Formula  Space group  System  Theory  Remark  Result
one indium atom incorporated on the tungsten sublattice of tetragonal WSi2 at 3.1 Å below the silicon-terminated (112) face  -  -  rev-vdW-DF2  metastable, as a structure with a displaced host atom lies lower  height of the indium atom over the uppermost atoms of the pristine surface -2.77 Å; deviation of the indium atom from the regular lattice position 0.38 Å; shortest d(In–Si) 2.73 Å; shortest d(In–W) 2.99 Å; q_Bader(In) 0.43 e; max. host atom displacement 1.07 Å
clean Si(001)-2×1  -  reaction Si2H6(g) → Si2H5* + H* (dissociative adsorption) at the two atoms of one dimer (bare Si and bare Si), 2.36 nm² cell  r²SCAN+rVV10  not checked against measurements  pre-reaction adsorption energy, negative when bound -0.63 eV; reaction energy relative to the separated reactants -2.54 eV
the reaction COOH* → COH* + O* on Co(0001)  -  -  harmonic transition-state theory on RPBE//rev-vdW-DF2  -  base-10 logarithm of the forward reaction rate constant in s⁻¹ at 200 °C 2.1; base-10 logarithm of the forward reaction rate constant in s⁻¹ at 300 °C 4.0; base-10 logarithm of the forward reaction rate constant in s⁻¹ at 400 °C 5.3; log10 of the reverse reaction rate per site in s⁻¹ at unit coverages and 300 °C 1.0
indium monoarsenide  -  Fe_In, neutral charge state, spin magnetic moment 5 μ_B  PBEsol (partly with r²SCAN force constants) + T-matrix  not checked against measurements; leaves out scattering by the defect's spin or reorientation; the host's gap nearly or wholly closes in this functional  frequency of resonant phonon scattering 2.2 THz
gas-phase reaction [Ca(NMe2)2]2 → 2 Ca(NMe2)2  -  -  a collision-limit estimate on CCSD(T)//PBE0-D3(BJ)  not checked against measurements  maximum possible log10 k∞ at 200 °C, k∞ in s⁻¹ -13.3; maximum possible log10 k∞ at 300 °C, k∞ in s⁻¹ -7.6; maximum possible log10 k∞ at 400 °C, k∞ in s⁻¹ -3.7
N-substituted O site in an a-Al2O3 stack with W(110) electrodes on both sides and 6.2 more O per square nanometre  -  1.2 Å from the outermost electrode layer at interface 1, site with 1 Al + 3 W nearest neighbours, areal density 8.8×10¹³ cm⁻²  DFT (r2SCAN)  one site in one model  change in the electrode's Bader electron count caused by the defect -0.28; shortest bond length of the N atom, to Al 1.84 Å; QTAIM atomic charge of N -1.75 e
CH2NH(ads) → CH2N(ads) + H(ads) on hexagonal MoSi2(10-11) (Si termination)  -  -  RPBE//rev-vdW-DF2  -  activation barrier relative to the adsorbed reactant 1.38 eV; transition-state energy referenced to the vapour-phase reactant 0.05 eV
bixbyite diindium trioxide  #206  nearest-neighbor V_In–H_i pair, charge -1, spin 1/2, on the In site with 6 O at a mean 2.19 Å, about C1 symmetry, nucleus: O with 3 In at 2.18 to 2.29 Å, with the most spin  hybrid DFT (HSE06)  this charge is never the stable one  ¹⁷O Fermi contact term -50.9 MHz; ¹⁷O dipolar hyperfine coupling T (A∥ = a_iso + 2T) -131 MHz; e²qQ/h for ¹⁷O -13.5 MHz; η 0.07; net spin within the atom's Voronoi cell 0.901 electrons; s contribution to the site's PAW-sphere spin magnetisation 0.013 electrons
low quartz (silicon(IV) oxide)  -  Au_Si, charge 0, spin 1/2, about C1 symmetry, nucleus: O with 2 Si at 1.61 to 1.62 Å, 6.05 Å from the atom with the most spin  PBEsol on HSE06 geometries  -  ¹⁷O Fermi contact term -0.11 MHz; ¹⁷O dipolar hyperfine coupling T (A∥ = a_iso + 2T) -5.60 MHz; e²qQ/h for ¹⁷O -4.49 MHz; net spin within the atom's Voronoi cell 0.033 electrons
the Σ83 (735)[11-2] symmetric tilt grain boundary in fcc Au  -  -  LAK + Landauer transport  the same calculation in r2SCAN missed its lab check  RA 0.280 fΩ m²; average electron reflection coefficient 19.7 %; specific Landauer conductance (per unit area) 0.7020 ×10¹⁵ S/m²
germanium  -  V_Ge, net magnetization 2 μB (q = -2), 1 μB (q = -3)  r²SCAN + one-dimensional multiphonon theory with HSE06 coupling  the spin is unsure; one charge would lose its carrier to a band; the carrier changes its orbital on the way; depends on the cell's size; other routes probably dominate; such values missed their lab check badly, and real capture can be far faster  direct multiphonon electron capture cross-section at 300 K, charge state -2 1.1e-19 cm²
SrTiO3 perovskite  -  pseudomorphic (001) layer on SrVO3, I4cm symmetry  DFT (PBEsol)  not checked against measurements  softest optical mode frequency at Γ (20 atoms per cell, LO-TO splitting not included) 92 cm^-1; highest long-wavelength optical phonon frequency (20-atom cell, no longitudinal-transverse splitting) 837 cm^-1
amorphous indium gallium zinc oxide with an atomic ratio of In:Ga:Zn = 2:1:1  -  In atom (bonded to 6 O; 3.97 Å from the defect) at an O vacancy (charge +2; the missing O was bonded to 3 In and 1 Zn; nearest metals In at 2.2 Å, In at 2.6 Å, Zn at 2.7 Å, In at 2.7 Å and In at 3.3 Å)  HSE06 on r²SCAN geometries  such values missed their lab check, which had only other elements; a learned potential made the glass; includes a lasting rearrangement of the glass  indium-115 quadrupolar coupling C_Q -295 MHz
a free-standing (211) film of 2 cation layers cut from antipolar orthorhombic (Pbca) HfO2  -  indexed on a 10.0 × 5.2 × 5.0 Å cell, bare  r²SCAN+rVV10  the same calculation in HSE06 missed its lab check; the k-mesh can miss a band edge  ionization energy from the bulk VBM averaged over both surfaces 7.47 eV
CsCl-type NiAl Σ3 (111)[1-10] symmetric tilt boundary with interstitial O  -  1.76 solute atoms/nm²  RPBE  not checked against measurements  energy of segregation from the same kind of site in bulk NiAl to the most stable site (negative if bound) -1.21 eV
fcc Ir(001)/Ir(001) interface with 15.2 × 10¹⁴ O atoms/cm² between the two sides  -  written bottom/top, parallel close-packed rows  LAK + Landauer transport  the same calculation in r2SCAN missed its lab check on sharp joins of pure metals; an idealized interface; a lower structure may exist  RA 1.07 fΩ m²; average electron reflection coefficient 67.9 %; specific Landauer conductance (per unit area) 0.6366 ×10¹⁵ S/m²